Computed values

scalar-relativistic Hartree-Fock gives an isolated pair of neutral H and Mo atoms (lowest electronic state found, relative to the separate atoms) (remark: not checked against measurements) an interaction energy at a separation of 0.25 Å of 559.2 eV, an interaction energy at a separation of 0.3 Å of 388.6 eV, an interaction energy at a separation of 0.35 Å of 280.3 eV, an interaction energy at a separation of 0.4 Å of 205.6 eV, an interaction energy at a separation of 0.45 Å of 152.2 eV and an interaction energy at a separation of 0.5 Å of 113.5 eV.
scalar-relativistic MP2 gives a free pair of neutral boron and tellurium atoms (lowest electronic state found, relative to the separate atoms) (remark: not checked against measurements) an interaction energy at a separation of 0.45 Å of 773.6 eV, an interaction energy at a separation of 0.5 Å of 582.6 eV, an interaction energy at a separation of 0.6 Å of 336.5 eV, an interaction energy at a separation of 0.7 Å of 201.0 eV, an interaction energy at a separation of 0.8 Å of 125.1 eV and an interaction energy at a separation of 0.9 Å of 80.39 eV.
scalar-relativistic Hartree-Fock gives a free pair of neutral lithium and boron atoms (lowest electronic state found, relative to the separate atoms) (remark: not checked against measurements) an interaction energy at a separation of 0.6 Å of 36.48 eV, an interaction energy at a separation of 0.7 Å of 23.83 eV, an interaction energy at a separation of 0.8 Å of 16.60 eV, an interaction energy at a separation of 0.9 Å of 11.97 eV, an interaction energy at a separation of 1 Å of 8.672 eV and an interaction energy at a separation of 1.1 Å of 6.163 eV.
scalar-relativistic Hartree-Fock gives an isolated pair of neutral B and Pd atoms (lowest electronic state found, relative to the separate atoms) (remark: not checked against measurements) an interaction energy at a separation of 0.9 Å of 52.51 eV, an interaction energy at a separation of 1 Å of 29.26 eV, an interaction energy at a separation of 1.1 Å of 15.98 eV, an interaction energy at a separation of 1.2 Å of 8.301 eV, an interaction energy at a separation of 1.3 Å of 3.841 eV and an interaction energy at a separation of 1.4 Å of 1.281 eV.
scalar-relativistic ωB97M-V gives a free pair of neutral neon and bromine atoms (lowest electronic state found, relative to the separate atoms) (remark: not checked against measurements) an interaction energy at a separation of 1 Å of 56.48 eV, an interaction energy at a separation of 1.1 Å of 36.59 eV, an interaction energy at a separation of 1.2 Å of 24.60 eV, an interaction energy at a separation of 1.3 Å of 17.04 eV, an interaction energy at a separation of 1.4 Å of 11.98 eV and an interaction energy at a separation of 1.5 Å of 8.437 eV.
scalar-relativistic ωB97M-V predicts that an isolated pair of neutral Fe and Kr atoms (lowest electronic state found, relative to the separate atoms) (remark: not checked against measurements) has an interaction energy at a separation of 2 Å of 2.354 eV, an interaction energy at a separation of 2.2 Å of 1.309 eV, an interaction energy at a separation of 2.4 Å of 0.831 eV, an interaction energy at a separation of 2.6 Å of 0.546 eV, an interaction energy at a separation of 2.8 Å of 0.344 eV and an interaction energy at a separation of 3 Å of 0.203 eV.
scalar-relativistic MP2 gives a free pair of neutral potassium and selenium atoms (lowest electronic state found, relative to the separate atoms) (remark: not checked against measurements) an interaction energy at a separation of 0.4 Å of 2322.2 eV, an interaction energy at a separation of 0.45 Å of 1692.2 eV, an interaction energy at a separation of 0.5 Å of 1218.1 eV, an interaction energy at a separation of 0.6 Å of 677.8 eV, an interaction energy at a separation of 0.7 Å of 414.7 eV and an interaction energy at a separation of 0.8 Å of 270.0 eV.
scalar-relativistic PBE0 gives a free pair of neutral krypton and mercury atoms (lowest electronic state found, relative to the separate atoms) (remark: not checked against measurements) an interaction energy at a separation of 0.8 Å of 649.4 eV, an interaction energy at a separation of 0.9 Å of 401.3 eV, an interaction energy at a separation of 1 Å of 252.0 eV, an interaction energy at a separation of 1.1 Å of 161.9 eV, an interaction energy at a separation of 1.2 Å of 106.4 eV and an interaction energy at a separation of 1.3 Å of 71.28 eV.